According to HSE, double perovskite La$_2$MgGeO$_6$ has a mean electron mass of 1.37 electron masses.